DFT results

- ionizing collision of an electron with a free CHClBr molecule producing CHCl + Br⁺ + 2e: r²SCAN-D4//ωB97X-D3(BJ) (remark: not checked against measurements; a ground state's spin is unsure) thermochemical threshold energy at 0 K 14.96 eV
- the gas-phase dissociative ionization e⁻ + TiCl4(NCMe) → TiCl3(NCMe)⁺ + Cl + 2 e⁻, NCMe: acetonitrile: r²SCAN-D4//ωB97X-D3(BJ) (remark: not checked against measurements) thermochemical threshold energy at 0 K 10.20 eV